r²SCAN+rVV10 with PBEsol's Born charges and ε∞ predicts that Al-doped rutile TiO2 with 2 Al replacing Ti and 1 O vacancy per 16 formula units (lowest arrangement found, (100) film at +2% biaxial strain, space group P1, the ideal rutile cell's axes, single domain at 0 K and fixed strain) (remark: this method missed its lab check; the rutile cell can't hold a distortion that may lower it; the cell is polar, so this may be a frozen ferroelectric's response; undoped rutile TiO2 comes out much too soft) has a lowest principal static k-value of 69.7, a second-largest eigenvalue of the total (electronic + ionic) dielectric tensor of 105 and a highest principal value of the static permittivity tensor of 128.

PBEsol gives anatase-phase TiO2 in which 1 La and 1 P replace Ti atoms in a cell of 8 formula units (lowest arrangement found, stress-free, space group P1, the ideal anatase cell's axes a ≤ b, single domain at 0 K and fixed strain) (remark: the same calculation in r2SCAN+rVV10 missed its lab check; the anatase cell is probably only metastable; the anatase cell is partly reconstructed) a lowest principal static k-value of 16.3, a second-largest eigenvalue of the total (electronic + ionic) dielectric tensor of 25.8 and a highest principal value of the static permittivity tensor of 28.4.

r²SCAN+rVV10 with PBEsol's Born charges and ε∞ gives Sn-alloyed BaTiO3 perovskite with 2 Sn on the Ti sublattice per 8 formula units (one quasi-random cell, stress-free, space group Cm, pseudocubic axes a ≤ b ≤ c, single domain at 0 K and fixed strain) (remark: this method missed its lab check; the cell is polar, so this may be a frozen ferroelectric's response) a lowest principal static k-value of 23.0, a second-largest eigenvalue of the total (electronic + ionic) dielectric tensor of 38.8 and a highest principal value of the static permittivity tensor of 41.1.

PBEsol gives NaNbO3 crystallized in a perovskite lattice (stress-free, space group R3c, pseudocubic axes a ≤ b ≤ c, single domain at 0 K and fixed strain) (remark: the same calculation in r2SCAN+rVV10 missed its lab check; functionals give different space groups; the cell is polar, so this may be a frozen ferroelectric's response) a lowest principal static k-value of 36.9, a second-largest eigenvalue of the total (electronic + ionic) dielectric tensor of 59.9 and a highest principal value of the static permittivity tensor of 60.0.

LDA predicts that RP Sr4Zr3O10 (stress-free, space group P21/c, the ideal Ruddlesden-Popper cell's axes a ≤ b, single domain at 0 K and fixed strain) (remark: the Ruddlesden-Popper cell can't hold tilts that may lower it) has a lowest principal static k-value of 20.7, a second-largest eigenvalue of the total (electronic + ionic) dielectric tensor of 27.9 and a highest principal value of the static permittivity tensor of 32.6.

PBEsol gives Ca-doped anatase TiO2 with 2 Ca substituting for Ti and 2 oxygen vacancies per 8 formula units (lowest arrangement found, stress-free, space group P-1, the ideal anatase cell's axes a ≤ b, single domain at 0 K and fixed strain) (remark: the same calculation in r2SCAN+rVV10 missed its lab check; the anatase cell is probably only metastable; the anatase cell is partly reconstructed) a lowest principal static k-value of 11.0, a second-largest eigenvalue of the total (electronic + ionic) dielectric tensor of 13.4 and a highest principal value of the static permittivity tensor of 17.2.

r²SCAN+rVV10 with PBEsol's Born charges and ε∞ gives perovskite SrTiO3 ((110) film at -0.5% biaxial strain, space group Cm, pseudocubic axes a ≤ b, single domain at 0 K and fixed strain) (remark: this method missed its lab check; a very soft mode makes the permittivity uncertain normal to the film; functionals disagree on whether it's polar; the cell is polar, so this may be a frozen ferroelectric's response; its symmetry isn't settled; omits the quantum motion that keeps real SrTiO3 non-polar) a lowest principal static k-value of 830, a second-largest eigenvalue of the total (electronic + ionic) dielectric tensor of 840 and a highest principal value of the static permittivity tensor of 1830.

r²SCAN+rVV10 with PBEsol's Born charges and ε∞ predicts that a perovskite SrTiO3 supercell of 8 formula units with 2 Ti replaced by Nb and 1 Sr removed (lowest arrangement found, stress-free, space group P2, pseudocubic axes a ≤ b ≤ c, single domain at 0 K and fixed strain) (remark: this method missed its lab check; a very soft mode makes the permittivity uncertain along one axis; the cell is polar, so this may be a frozen ferroelectric's response; omits the quantum motion that keeps real SrTiO3 non-polar) has a lowest principal static k-value of 81.8, a second-largest eigenvalue of the total (electronic + ionic) dielectric tensor of 269 and a highest principal value of the static permittivity tensor of 436.

r²SCAN+rVV10 with PBEsol's Born charges and ε∞ gives SrSnO3 crystallized in a perovskite lattice ((001) film at -1% biaxial strain, space group P21/m, pseudocubic axes a ≤ b, single domain at 0 K and fixed strain) (remark: not checked against measurements) a lowest principal static k-value of 14.0, a second-largest eigenvalue of the total (electronic + ionic) dielectric tensor of 15.3 and a highest principal value of the static permittivity tensor of 17.3.

LDA predicts that anatase-phase TiO2 in which germanium replaces 2 of the titanium atoms in 8 formula units (one quasi-random cell, stress-free, space group C2/m, the ideal anatase cell's axes a ≤ b, single domain at 0 K and fixed strain) (remark: the same calculation in r2SCAN+rVV10 missed its lab check) has a lowest principal static k-value of 21.1, a second-largest eigenvalue of the total (electronic + ionic) dielectric tensor of 31.4 and a highest principal value of the static permittivity tensor of 33.6.

r²SCAN+rVV10 with PBEsol's Born charges and ε∞ gives anatase-phase TiO2 in which tin replaces 6 of the titanium atoms in 8 formula units (one quasi-random cell, stress-free, space group C2/m, the ideal anatase cell's axes a ≤ b, single domain at 0 K and fixed strain) (remark: this method missed its lab check) a lowest principal static k-value of 10.6, a second-largest eigenvalue of the total (electronic + ionic) dielectric tensor of 13.8 and a highest principal value of the static permittivity tensor of 15.1.

r²SCAN+rVV10 with PBEsol's Born charges and ε∞ gives Al-doped rutile TiO2 with 2 Al replacing Ti and 1 O vacancy per 8 formula units (lowest arrangement found, (101) film at -2% biaxial strain, space group P1, the ideal rutile cell's axes, single domain at 0 K and fixed strain) (remark: this method missed its lab check; undoped rutile TiO2 comes out much too soft) a lowest principal static k-value of 26.6, a second-largest eigenvalue of the total (electronic + ionic) dielectric tensor of 35.5 and a highest principal value of the static permittivity tensor of 61.2.